At the PBEsol on HSE06 geometries level, interstitial Os in diamond cubic Si (space group Fd-3m) (charge -1, spin 1/2, about D2d symmetry, nucleus: Si with 4 Si at 2.35 to 2.36 Å, 4.49 Å from the atom with the most spin, mean of 8 alike) (remark: the isotropic part lacks core polarization) shows an isotropic ²⁹Si hyperfine parameter A_iso of -18.1 MHz and an A_dip(²⁹Si) (A∥ = A_iso + 2A_dip) of -1.05 MHz.
According to PBEsol on HSE06 geometries, a carbon vacancy paired with hydrogen in an interstitial position (V_{C}–H_{i}) in 4H-SiC (4H polytype, charge 0, spin 1/2, on the quasi-cubic site of C, about Cs symmetry, nucleus: Si with 1 H at 1.56 Å and 3 C at 1.86 to 1.88 Å, 3.26 Å from the atom with the most spin) (remark: the isotropic part lacks core polarization) has an isotropic ²⁹Si hyperfine parameter A_iso of -138 MHz and an A_dip(²⁹Si) (A∥ = A_iso + 2A_dip) of -19.3 MHz.
According to DFT-HSE06, a titanium atom occupying a silicon lattice site paired with hydrogen in an interstitial position (Ti_{Si}–H_{i}) in beta-Si3N4 (charge 0, spin 1/2, about Cs symmetry, nucleus: Si with 4 N at 1.67 to 1.74 Å, 3.2 Å from the atom with the most spin) (remark: the isotropic part lacks core polarization) has an isotropic ²⁹Si hyperfine parameter A_iso of -31.9 MHz and an A_dip(²⁹Si) (A∥ = A_iso + 2A_dip) of -1.93 MHz.
At the DD-PBE0 on HSE06 geometries level, interstitial oxygen paired with interstitial oxygen (O_{i}–O_{i}) in low quartz (SiO2) (charge -1, spin 1/2, about C1 symmetry, nucleus: Si with 4 O at 1.59 to 1.63 Å, 3.21 Å from the atom with the most spin) (remark: the isotropic part lacks core polarization) shows an isotropic ²⁹Si hyperfine parameter A_iso of -0.06 MHz and an A_dip(²⁹Si) (A∥ = A_iso + 2A_dip) of -0.54 MHz.